First-principles data

With r²SCAN+rVV10, we obtain for TlAs₄O₆I in P6/mmm, #191 an in-plane electron effective mass m*ab of 0.44 mₑ and a c-axis electron effective mass of 2.3 mₑ.
Calculations on WNi₆Cu in P4/mmm, #123 with r²SCAN yield an interband part of Im ε(ω) at a photon energy of 3 eV of 18 and an interband part of Im ε(ω) at a photon energy of 5 eV of 6.9.
Calculations on La2Mg3Ag in Pmm2 with r²SCAN yield an average QTAIM charge of La of 0.73 e and an average QTAIM charge of Ag of -1.67 e.
With r²SCAN+rVV10, we obtain for Tl₃La₂YSe₆ in C2/m, #12 an average QTAIM charge of Tl of 0.56 e, an average QTAIM charge of La of 1.83 e, an average QTAIM charge of Y of 1.95 e and an average QTAIM charge of Se of -1.22 e.
Calculations on NiAgSn2 in P-3m1 with r²SCAN yield an ωp of 6.31 eV, an rms Fermi velocity ⟨v_F²⟩^(1/2) of 8.95 ×10⁵ m/s, a ρ0 × λ of 11.4 ×10⁻¹⁶ Ω m², a smallest principal plasma frequency of 4.62 eV, an ωp,max of 7.01 eV and a resistivity–mean free path product along the best axis of 9.72 ×10⁻¹⁶ Ω m².
With r²SCAN, we obtain for Zr₂Cu₃Al in P6₃/mmc, #194 an ωp of 3.74 eV, an rms Fermi velocity ⟨v_F²⟩^(1/2) of 3.53 ×10⁵ m/s, a ρ0 × λ of 13.6 ×10⁻¹⁶ Ω m², a smallest principal plasma frequency of 3.67 eV, an ωp,max of 3.87 eV and a resistivity–mean free path product along the best axis of 12.8 ×10⁻¹⁶ Ω m².
With r²SCAN, we obtain for LaRh₂GeP in P4/nmm, #129 a cell volume per atom of 17.6 Å3/atom.
Calculations on V(PO₄)F (vanadium fluorophosphate) in P1̄, #2 with r²SCAN+U yield a CBM effective mass of 3.90 mₑ.